Computed values

## ordered Si0.3Ge0.7 in #160
rev-vdW-DF2 results
directionally averaged hole effective mass (harmonic mean): 0.055 m0

## SnSi2 in Imm2, +1.12% shear strain between [010] and [001]
DFT (PBE) results
remark: doubtful: the gap is so narrow that the bands may be inverted
directionally averaged hole effective mass (harmonic mean): 0.123 m0